DFT (LDA) gives Sn2SiGe5 [Ima2] (remark: doubtful: it includes the strain energy of another functional's geometry) a mixing enthalpy with respect to Amm2 Sn3Ge5 and Amm2 Si3Ge5 of 26.50 meV/atom.